DFT results

Formula  Symmetry  Theory  Remark  Result  experiment
baddeleyite-type HfO2  -  the RPA on formation and cohesion (on r2SCAN's orbitals)  -  formation energy E_f at the RPA level -3.78 eV atom⁻¹; cohesive energy in the random-phase approximation 7.53 eV atom⁻¹  formation enthalpy -1144.7 kJ/mol, or -3.9547 eV/atom (monoclinic, 298 K), cohesive energy 7.81 eV per atom (monoclinic, atomization enthalpy at 298 K, thermochemical cycle)
MoRh2  Cmcm  the RPA on formation and cohesion (on r2SCAN's orbitals)  -  formation energy E_f at the RPA level -0.25 eV atom⁻¹; cohesive energy in the random-phase approximation 6.13 eV atom⁻¹  -
ScZrFe4  F-43m  the RPA on formation and cohesion (on r2SCAN's orbitals)  from hcp Zr  formation energy E_f at the RPA level -0.25 eV atom⁻¹  -
WN  Pm-3m  the RPA on formation and cohesion (on r2SCAN's orbitals)  -  formation energy E_f at the RPA level -0.35 eV atom⁻¹; cohesive energy in the random-phase approximation 6.95 eV atom⁻¹  WN (phase not stated): formation enthalpy -24 kJ/mol, or -0.124 eV/atom
Mg2NiRhSb2  P-4m2  the RPA on formation and cohesion (on r2SCAN's orbitals)  -  formation energy E_f at the RPA level -0.49 eV atom⁻¹; cohesive energy in the random-phase approximation 3.51 eV atom⁻¹  -
Mg2NiRh  Fm-3m  the RPA on formation and cohesion (on r2SCAN's orbitals)  -  formation energy E_f at the RPA level -0.32 eV atom⁻¹; cohesive energy in the random-phase approximation 3.48 eV atom⁻¹  -
MgAg3  I4/mmm  the RPA on formation and cohesion (on r2SCAN's orbitals)  -  formation energy E_f at the RPA level -0.14 eV atom⁻¹; cohesive energy in the random-phase approximation 2.54 eV atom⁻¹  -
La2IrSi3  Fmmm  the RPA on formation and cohesion (on r2SCAN's orbitals)  -  formation energy E_f at the RPA level -0.88 eV atom⁻¹  -